{"formula": "corundum (Al2O3)", "case": "Y–F complex (Y_Al–F_O)", "xc": "HSE06", "net spin moment at charge +1 [μ_B]": 0, "net spin moment at charge -1 [μ_B]": 0}
{"formula": "m-HfO2", "case": "H–La complex (H_i–La_Hf)", "xc": "HSE06", "remark": "the host may rearrange around La_Hf–H_i(+2)", "net spin moment at charge +2 [μ_B]": 2}
{"formula": "4H-CSi", "case": "Si-site B (B_Si)", "xc": "HSE06", "net spin moment at charge 0 [μ_B]": 1, "net spin moment at charge -1 [μ_B]": 0}
{"formula": "GaN", "case": "Li–In complex (Li_i–In_Ga)", "xc": "HSE06", "net spin moment at charge +1 [μ_B]": 0}
{"formula": "diamond cubic Si", "sg": "Fd-3m", "case": "Al on Si's site next to interstitial Fe", "xc": "HSE06", "net spin moment at charge +1 [μ_B]": 4, "net spin moment at charge 0 [μ_B]": 3}
{"formula": "alpha-quartz O2Si", "case": "Cu–Mg complex (Cu_i–Mg_Si)", "xc": "HSE06", "remark": "the host may rearrange around Mg_Si–Cu_i(-3); Mg_Si–Cu_i(-3) may not be converged; Mg_Si–Cu_i can rearrange into a lower defect", "net spin moment at charge -3 [μ_B]": 0}